Calculated properties

Al2Se5 (I4/m, no. 87), +1% equibiaxial strain in (001)
functional: PBEsol+D3(BJ)-ATM
ε(0): 20